compound	space group	case	theory	minimum Br–Mg interatomic distance in charge state -1 [angstrom]	magnitude of the Br displacement from its lattice site for defect charge -1 [angstrom]
Mg$_{3}$CdTe$_{4}$	P$\bar{4}$3m	point defect Br$_{Te}$, ordered alloy	DD-RSH-CAM	2.57	0.87